[r²SCAN] diffusive transport of chlorine along the Σ3[1-10](112) symmetric tilt GB in rhodium (fcc) (remark: this method missed its lab check): E_m of the Cl–vacancy complex on Rh sites, ∥ [1-10] = 1.54 eV, E_m of the Cl–vacancy complex on Rh sites, ∥ [11-1] = 1.56 eV, Cl interstitial(cy) migration barrier along [1-10] = 0.44 eV